First-principles data

## diffusion of the pair of substitutional Cl and a vacancy on Rh sites along the Σ5 (310)[001] symmetric tilt grain boundary in CsCl-type RhAl
PBEsol results
remark: not checked against measurements
segregation energy referenced to the identical defect in bulk RhAl (negative values favor segregation): -2.11 eV